Calculated properties

1. free-standing (-111) slab of monoclinic (P21/c) Hf0.5Zr0.5O2 with 6 cation layers, Hf and Zr in alternate planes, with 2 H2O taken up on each face, doped with 2 La for Hf and 1 O vacancy per 44 Å² cell, dopants in the outermost cation layer at the face with the higher vacuum level before doping: r2SCAN on r2SCAN+rVV10 geometries (remark: the same calculation in r2SCAN+rVV10 missed its lab check; includes a lasting rearrangement of the host) segregation energy from the film's middle (negative if favorable) -1.154 eV per La